Computed values

compound & space group & case & theory & average nearest-neighbor distance [Å] & z$_{max}$ − z$_{min}$ of the slab's atomic positions [Å] & smallest interatomic separation [Å] \\
\hline
BeCu$_2$I$_4$(101) & I$\bar{4}$2m & 10.5 Å thick film & hybrid DFT (HSE06) & 2.457 & 9.287 & 2.370 \\
LiBaGaP$_2$(100) & C2/m & 10.8 Å thick film & hybrid DFT (HSE06) & 2.530 & 9.338 & 2.265 \\